Simulation summary

- Ta2IrGe2 (space group P4/mbm): MS0 electronic DOS in a window of about ±0.2 eV centered on the Fermi energy 0.786 states/eV per atom
- CaF6Si (space group R-3, #148): PET-MAD-S 1.6 (machine-learned potential) lowest zone-centre optic mode frequency (negative when imaginary) 97.09 cm-1
- AsCuIn2Se2 (space group I-4m2, #119): MACE-MPA-0 (machine-learned potential) formation energy from the elements -0.4 eV/atom
- Zr6CrSb2 (space group P-62m): HISS electronic DOS in a window of about ±0.2 eV centered on the Fermi energy 0.388 states/eV per atom
- PtCoNi2Si8 (space group R-3m), at 6 GPa: HSE03 computed band-gap energy 0.0 eV
- Li3Ti5 (space group P4/mmm, #123): r²SCAN formation energy from the elements 0.2 eV/atom
- CaPt3Sc2 (space group P4/mmm, #123), -1.5% uniaxial strain along [001]: MACE-MPA-0 (machine-learned potential) V/N 19 Å^3/atom
- AlBiFe2O6 (space group P4/mmm, #123): PBEsol (remark: doubtful) formation energy from the elements -1.1 eV/atom
- N8Si3Sn3 (space group C2, #5), +0.5% uniaxial strain along [001]: r²SCAN E(ε) − E(0) 0.127 meV per atom, uniaxial stress (+ tensile, − compressive) 0.783 GPa
- zinc-blende TaN (space group F-43m): r²SCAN D_calc 12.16 g cm⁻³, mean nearest-neighbour distance 2.052 Å, lattice constant a 4.740 Å, minimum distance from Ta to any other atom 2.052 Å [experimental value: TaN (ε, hexagonal, P-62m): density = 13800 kg/m³]
- Ir2Si3Zr (space group I4/mmm, #139): r²SCAN D_calc 9.639 g cm⁻³, mean nearest-neighbour distance 2.452 Å, lattice constant a 3.997 Å, lattice parameter c 24.16 Å, mean distance between the Ir site and its first-shell neighbors 2.366 Å
- C10H22MnN4O16P4 (space group P-1, #2), at 7.5 GPa: SOGGA computed band-gap energy 2.1 eV
- B2Co3Sm (space group P6/mmm, #191), -3.6% uniaxial strain along [0001], other dimensions held: PBEsol mean nearest-neighbour distance 2.145 Å, shortest Sm–neighbor distance in the first coordination shell 2.787 Å, longest Sm–X distance (X = first-shell neighbor) 2.915 Å
- Cl6PtRa (space group R-3m, #166): MN12-SX onset energy of strong light absorption (abs. coeff. 10/μm) 3.959 eV, optical reflectance for 589 nm light 12.37 %, refractive index at 589 nm 2.085, extinction coefficient κ (λ = 589 nm) 0.000, refractive index at 193 nm 1.746, extinction coefficient κ (λ = 193 nm) 1.046
- CdPbS4Sn2 (space group Cmmm, #65): vdW-DF-cx formation energy from the elements -0.7 eV/atom
- AgNaO2 (space group Cmcm, #63): PBEsol lowest zone-centre optic mode frequency (negative when imaginary) 69.00 cm-1
- Co8Hf (space group I4/mmm, #139): r²SCAN net magnetic moment μ 1.4 μB per atom
- Ge8Pd3Pt3 (space group Pm, #6), Pm order with 75% unlike pairs: TM electronic DOS in a window of about ±0.4 eV centered on the Fermi energy 0.358 states/eV per atom
- Au4GdIn6 (space group Fddd, #70): PBE+U lattice constant a 8.839 Å, length of lattice vector b 9.538 Å, lattice parameter c 25.04 Å
- Pt2Se3TaTe3 (space group Cm, #8): r2SCAN+D3(BJ) lattice constant a 19.06 Å, length of lattice vector b 3.767 Å, lattice parameter c 6.218 Å, D_calc 8.857 g cm⁻³, mean nearest-neighbour distance 2.572 Å, lattice parameter β (conventional cell) 90.75 °
- AuCu4U (space group F-43m, #216), +0.8% uniaxial strain along [001]: PBEsol (remark: not the ground state; doubtful) spin polarisation near the Fermi level 79.97 %
- C3NTi2V2 (space group R-3m, #166): MACE-MPA-0 (machine-learned potential) bulk elastic modulus 304 GPa
- NbW2CrN2 (space group P4mm): r2SCAN+rVV10 electronic DOS in a window of about ±0.2 eV centered on the Fermi energy 0.325 states/eV per atom
- PtRh3Al (space group Imm2): PBEsol electronic DOS in a window of about ±0.2 eV centered on the Fermi energy 0.961 states/eV per atom, Hill shear modulus 98.94 GPa, Young's modulus (Voigt–Reuss–Hill average) 262.6 GPa, Poisson's ratio (Voigt–Reuss–Hill average) 0.327, longitudinal wave velocity of the polycrystalline aggregate 5.497 km/s, transverse sound velocity v_t of the polycrystalline aggregate 2.786 km/s